PET-MAD-S 1.6 (machine-learned potential) gives Ca4Zn3Cu3Al2 (Pm) a transverse speed of sound in a polycrystal of 2.767 km/s and an elastic Debye temperature of 343.2 K.
SevenNet-0 (machine-learned potential) gives La5NO2SeS3 (Cm) a transverse speed of sound in a polycrystal of 2.372 km/s and an elastic Debye temperature of 278.3 K.
HSE06 gives BaSrZrTaO6 (F-43m) a transverse speed of sound in a polycrystal of 3.548 km/s and an elastic Debye temperature of 490.2 K.
PET-OMat-S (machine-learned potential) predicts that Hf8Co4Sn3Sb (Cm) has a transverse speed of sound in a polycrystal of 1.864 km/s and an elastic Debye temperature of 231.3 K.
PET-OMat-S (machine-learned potential) predicts that HfZr5AlAs2 (Amm2) has a transverse speed of sound in a polycrystal of 2.639 km/s and an elastic Debye temperature of 321.9 K.
MACE-MPA-0 (machine-learned potential) predicts that Hf3V3Ag4 (Amm2) has a transverse speed of sound in a polycrystal of 1.693 km/s and an elastic Debye temperature of 217.6 K.
PBEsol gives Na4SeS3 (P3m1) a transverse speed of sound in a polycrystal of 2.436 km/s and an elastic Debye temperature of 286.4 K.
PBEsol predicts that RaMnSbF (P4/nmm) (remark: not the ground state) has a transverse speed of sound in a polycrystal of 1.511 km/s and an elastic Debye temperature of 173.9 K.
PET-MAD-S 1.6 (machine-learned potential) gives BaSr3Ca4Sn4 (Pm) a transverse speed of sound in a polycrystal of 2.144 km/s and an elastic Debye temperature of 214.9 K.
EAM (force field) gives Cu8TiPt2 (Cm) a transverse speed of sound in a polycrystal of 1.885 km/s and an elastic Debye temperature of 273.9 K.
MACE-MPA-0 (machine-learned potential) predicts that MgLa2FeSe3S3 (R3) has a transverse speed of sound in a polycrystal of 1.477 km/s and an elastic Debye temperature of 176.6 K.
PET-MAD-S 1.6 (machine-learned potential) predicts that GaAl2B2P4N (Imm2) has a transverse speed of sound in a polycrystal of 4.946 km/s and an elastic Debye temperature of 665.4 K.
PET-OMat-S (machine-learned potential) gives Zr4PdPt3In8 (I4/mmm) a transverse speed of sound in a polycrystal of 1.852 km/s and an elastic Debye temperature of 228.1 K.
MACE-MPA-0 (machine-learned potential) gives Ti3NiAg2Al15 (Cm) a transverse speed of sound in a polycrystal of 2.838 km/s and an elastic Debye temperature of 375.4 K.
MACE-MPA-0 (machine-learned potential) gives Ta5V4Mo (Cm) a transverse speed of sound in a polycrystal of 1.949 km/s and an elastic Debye temperature of 260.1 K.
PBEsol predicts that YNbO4 (P2/c) has a transverse speed of sound in a polycrystal of 3.505 km/s and an elastic Debye temperature of 509.6 K.
MACE-MPA-0 (machine-learned potential) gives Zr6AlGaN2 (Amm2) a transverse speed of sound in a polycrystal of 3.411 km/s and an elastic Debye temperature of 438.3 K.
r²SCAN gives Cd3HgSSe3 (Amm2) a transverse speed of sound in a polycrystal of 1.598 km/s and an elastic Debye temperature of 176.2 K.
r²SCAN predicts that Nb3WPt2Al6 (R3m) has a transverse speed of sound in a polycrystal of 3.669 km/s and an elastic Debye temperature of 486.8 K.
PET-OMAD-S (machine-learned potential) predicts that Ti2Pt6CuAg3 (Cm) has a transverse speed of sound in a polycrystal of 2.185 km/s and an elastic Debye temperature of 296.1 K.
PBEsol predicts that KScSeS (C2/m) has a transverse speed of sound in a polycrystal of 2.971 km/s and an elastic Debye temperature of 341.1 K.
EAM (force field) predicts that Ti2Co3Cu3 (Fmmm) (remark: doubtful: it relaxed to a cell whose proportions differ from the given one's by over 8%) has a transverse speed of sound in a polycrystal of 2.357 km/s and an elastic Debye temperature of 336.8 K.
HSE06 predicts that Ta2Ti2Cu3 (P3m1) has a transverse speed of sound in a polycrystal of 2.296 km/s and an elastic Debye temperature of 312.0 K.
MACE-MPA-0 (machine-learned potential) predicts that CuAg3Cd2Ge2S2Te6 (P1) has a transverse speed of sound in a polycrystal of 1.479 km/s and an elastic Debye temperature of 159.8 K.